Crystal, System, Theory, Remark, "E(-1/-2) − E_v, 1L-WS2 [eV]"
near-interfacial O_i defect in the a-HfO2/single-layer WS2 heterostructure, "0.3 Å into the monolayer WS2 from interface 1, bonded to 3 Hf at charge +1, bonded to 3 Hf at charge -2", TASK, one site in one model; a metastable level in HSE06; the glass itself may hold the carrier; its depth differs with its charge; the same calculation in HSE06 missed its lab check, 0.03